Mn<sub>2</sub>Au<sub>3</sub>Si in Cmcm | r2SCAN | maximum local magnetic moment: 4.20 μB | μ<sub>0M</sub>: 0.98 T | Fermi-level spin polarization magnitude: 10 % | min(E<sub>non</sub>-FM) − E<sub>FM</sub>: 7 meV per magnetic atom